formula & space group & case & theory & calculated min. direct gap [eV] & measured \\
\hline
Mg2OS & Pmmn & +1.6% biaxial strain in the (001) plane & DD-PBE0 & 4.776 & - \\
AlCaSiN3 & P21 & - & GW (G₀W₀@HSE06) & 5.728 & AlCaSiN3 (orthorhombic, Cmc21): band gap = 4.91 eV \\
SnK2H6 & P-3m1 & - & HSE & 2.176 & - \\
NaBiSSe & R3m & - & evGW0@r2SCAN & 2.278 & - \\